Simulation summary

- the reaction cyclo[CH2CH2CH2CHCHCH]* → chd* + H* on Si-terminated TiSi(210) (axes b < c < a), chd: 1,3-cyclohexadiene: harmonic transition-state theory on r2SCAN+rVV10//rev-vdW-DF2 (remark: the same calculation in rev-vdW-DF2 missed its lab check on barriers) log10 k$_{fwd}$ (s⁻¹) at 200 °C 4.7, log10 k$_{fwd}$ (s⁻¹) at 300 °C 6.0, log10 k$_{fwd}$ (s⁻¹) at 400 °C 7.0, log10 of the reverse rate constant in s⁻¹ at 300 °C, per site at unit coverages 7.7